DFT results

Q: What does r2SCAN+rVV10 give for Sc2AlN3 (Immm)?
A: The average volume per atom is 10.4 Å³ per atom.

Task: estimate the PBEsol result for Zr2VN (P63/mmc).
Answer: D_calc 6.629 g/cc, mean nearest-neighbor separation 2.419 angstrom, unit-cell parameter a 3.157 angstrom, c lattice constant 14.36 angstrom and ⟨d⟩ from the V site to its 12 NNs 3.029 angstrom

Q: What does r2SCAN give for Ga4NP3 (P-4m2) (+6.75% shear strain between [100] and [001])?
A: The min. optical phonon freq. at Γ (imag. as negative) is 89.24 cm-1.

Task: estimate the PET-MAD-S 1.6 (machine-learned potential) result for Sc5Al3N8 (P-6m2) (P-6m2 order with 75% unlike pairs).
Answer: formation enthalpy -1.77 eV atom⁻¹

Q: What does MACE-MPA-0 (machine-learned potential) give for TaNbSb2 (Imm2)?
A: The average volume per atom is 21.5 Å³ per atom.

Task: estimate the PBE result for HfZrGe2O8 (I-4m2).
Answer: unit-cell parameter a 6.764 angstrom, c lattice constant 6.331 angstrom, D_calc 6.225 g/cc and mean nearest-neighbor separation 1.837 angstrom

Task: estimate the PBE result for La2Fe9Co3P7 (P-6).
Answer: magnetic moment per atom 0.05 μ_B/atom

Q: What does PBEsol give for Li2InSb (P4/mmm) (+1.6% biaxial strain in the (001) plane) (remark: doubtful: the k-mesh, or the interpolation on it, may be too coarse)?
A: The average volume per atom is 20.2 Å³ per atom.

Task: estimate the PET-OMAD-S (machine-learned potential) result for TiVC2 (R-3m) (+2.25% shear strain between [1-100] and [0001]).
Answer: strain energy 2.856 meV/atom and shear component of the stress tensor 4.468 GPa

Q: What does PBE+D3(BJ) give for NbSnS2Se2 (Cm)?
A: The density of electronic states g(E) within roughly 0.2 eV on either side of the Fermi level is 0.396 states/eV per atom.

Task: estimate the PBEsol result for Hf4ZrN5 (I4/m) (+1.6% biaxial strain in the (001) plane).
Answer: average volume per atom 11.7 Å³ per atom

Task: estimate the r2SCAN result for MgFeO2 (Pmmm) (+1% biaxial strain in the (001) plane) (remark: doubtful: the run may have ended in a false, metastable or unconverged electronic or spin state).
Answer: density of electronic states g(E) within roughly 0.4 eV on either side of the Fermi level 0.414 states/eV per atom and highest spin magnetic moment among all atomic sites 3.541 Bohr magnetons

Q: What does PET-OMat-S (machine-learned potential) give for Sc5C3N (P63mc) (remark: without LO-TO splitting)?
A: The top zone-centre optical mode is 619 cm-1.

Q: What does PBE give for a nanosheet of AuGaSSe (remark: doubtful)?
A: The WF is 5.17 eV.

Task: estimate the PBE result for Ti4CoSi (P4/mcc).
Answer: average volume per atom 15.3 Å³ per atom

Task: estimate the GFN1-xTB (tight binding) result for Ga4SbAs2P (P-42m) (+2% biaxial strain in the (001) plane).
Answer: strain energy 4.811 meV/atom and mean in-plane stress (negative in compression) 1.509 GPa

Q: What does TPSS give for WMo2Si6 (C222) (-2.4% uniaxial strain along [001])?
A: The strain energy is 9.953 meV/atom and the σ (uniaxial, tension positive) is -10.09 GPa.

Q: What does SevenNet-l3i5+D3(BJ) (machine-learned potential) give for LiCd5O3F5 (R3m) (+1% biaxial strain in the (0001) plane)?
A: The average volume per atom is 15.5 Å³ per atom.

Q: What does PBE give for Zn2PbGeO6 (R3) (on the lattice of Zn2SnGeO6)?
A: The mean nearest-neighbor separation is 1.952 angstrom and the ⟨d⟩ from the Pb site to its 6 NNs is 2.192 angstrom.

Task: estimate the PBE+D2 result for FePd (P-6m2).
Answer: magnetic moment per atom 1.57 μ_B/atom
Measurements on FePd (disordered fcc, Fm-3m) find a saturation moment per atom of 1.5 μB (298 K, atomically disordered).

Q: What does HSE06@PBE give for CsPbCl3 (R3m) (-0.5% biaxial strain in the (0001) plane)?
A: The computed smallest direct gap is 2.463 eV.

Q: What does SevenNet-0 (machine-learned potential) give for LuPrSn6 (P4/mmm) (+1.6% biaxial strain in the (001) plane, other dimensions held)?
A: The strain energy is 4.580 meV/atom and the mean in-plane stress (negative in compression) is 1.637 GPa.

Q: What does MACE-MPA-0 (machine-learned potential) give for rocksalt SnP (Fm-3m) (-4.5% uniaxial strain along [001])?
A: The min. optical phonon freq. at Γ (imag. as negative) is 80.88 cm-1.

Task: estimate the MS2 result for rock-salt PbSe (Fm-3m) (remark: without LO-TO splitting).
Answer: top zone-centre optical mode 46 cm-1
Experiment gives it a zone-centre TO phonon of 5.4 meV (far-infrared reflection).